DFT results

Within r²SCAN, HfZnGa5P7 [C222] is found to have a net magnetic moment μ of 0.00 μB/atom.